r2SCAN run on Ba3MgTaNbO9 in P3m1, trigonal finished: ρ_calc = 6.89 g/cm^3, energy relative to competing phases = 0 meV atom⁻¹, cohesive energy Ec = 6.45 eV per atom